1. N on O's site near the interface of amorphous Al2O3 on amorphous InGaZnO4, 6.6 Å into the amorphous InGaZnO4 from interface 2: TASK (remark: one site in one model; a metastable level in HSE06; the glass itself may hold the carrier; includes a wider rearrangement of the stack; the same calculation in HSE06 missed its lab check) (0/-1) charge transition level above the a-InGaZnO4 VBM 0.52 eV
2. interstitial O near the interface of amorphous HfO2 on amorphous InGaZnO4, 5.9 Å into the amorphous InGaZnO4 from interface 2, bonded to 1 In + 1 O + 1 Zn at charge 0, bonded to 1 Ga + 1 In + 1 Zn at charge -2: TASK (remark: one site in one model; a metastable level in HSE06; the glass itself may hold the carrier; its depth differs with its charge; the same calculation in HSE06 missed its lab check) (-1/-2) charge transition level above the a-InGaZnO4 VBM 0.51 eV
3. near-interfacial V_O defect with one S atom added, a-SiO2 on a-InGaZnO4, 3.3 Å into the amorphous InGaZnO4 from interface 1: HISS (remark: one site in one model; one charge is only metastable; the glass itself may hold the carrier; the passivant doesn't stay bonded at the defect; includes a wider rearrangement of the stack; an unsure charge correction; the same calculation in HSE06 missed its lab check) (+6/+5) charge transition level above the a-InGaZnO4 VBM 4.30 eV